DFT results

1. WMo5 (C2/m): PBEsol polarization-averaged intraband plasma energy 8.256 eV, direction-averaged ρλ 6.463 10⁻¹⁶ Ω m²
2. TaPd2Al (Cmmm): SCAN electronic density of states near the Fermi level (within about 0.4 eV) 0.571 states/eV per atom
3. In$_4$AsPBi$_2$ (I$\bar{4}$, No. 82): r2SCAN unit cell dimension a 6.391 Å, unit-cell parameter c 12.64 Å, ρ 6.325 g/cc, mean NN distance 2.676 Å, shortest P–neighbor distance in the first coordination shell 2.588 Å, d$_{max}$ from P to its first coordination shell 2.588 Å
4. SnGe$_6$Pb (R3m, No. 160): LDA formation energy per atom 0.14 eV per atom
5. ZrTiHf$_2$N$_4$ (P2/m, No. 10): r²SCAN+SOC electronic density of states near the Fermi level (within about 0.2 eV) 0.358 states/eV per atom
6. AlGaPSb (Pmm2, No. 25), +3% biaxial strain in the (010) plane: r2SCAN energy difference ΔE with respect to the unstrained lattice 19.15 meV per atom, average in-plane stress (tensile positive) 4.056 GPa
7. NbCuO$_3$ (C2/m, No. 12), -1% biaxial strain in the (001) plane: PBEsol softest optical mode frequency at q = 0 (negative if unstable) 36.66 cm^-1
8. In$_2$Ni (Fm$\bar{3}$m, No. 225), on the lattice of PdIn2: LDA (VWN) electronic density of states near the Fermi level (within about 0.2 eV) 0.506 states/eV per atom, mean magnitude of the group velocity on the Fermi surface 8.660 10⁵ m/s, highest spin magnetic moment among all atomic sites 0.000 Bohr magnetons
9. Pt$_4$SrO$_8$ (R$\bar{3}$m, No. 166): r2SCAN cell volume per atom 15.6 Å^3/atom
10. Ga$_2$ZnTe$_2$Se$_2$ (C2, No. 5): r2SCAN formation energy per atom -0.60 eV per atom
11. BaZnGe (P63/mmc), +2.4% biaxial strain in the (0001) plane, other dimensions held: HSEsol (remark: without LO-TO splitting) ω$_{max}$(Γ) 178 cm^-1
12. La$_3$NiO (Pm$\bar{3}$m, No. 221): r2SCAN softest optical mode frequency at q = 0 (negative if unstable) -61.50 cm^-1